Computed values

ZnPbSn2P3Sb (P1), -1% (100) biaxial strain / DFT-HSE06 / theoretical smallest valence-to-conduction band gap at the same k-point: 1.093 eV
TaSi2C3 (P3m1) / DFT (LDA) / V/N: 11.4 Å³ per atom
cubic double perovskite Ba2ScTaO6 / DFT-PBEsol / lowest Γ-point phonon frequency excluding acoustic modes (imaginary reported as negative): 84.34 cm⁻¹ / average high-frequency dielectric constant: 5.009 / mean long-wavelength refractive index: 2.238 / optical birefringence (extraordinary minus ordinary): 0.000
La2Pt4ZnAg3 (C222), +1% (100) biaxial strain / DFT-PBEsol / lowest Γ-point phonon frequency excluding acoustic modes (imaginary reported as negative): 36.67 cm⁻¹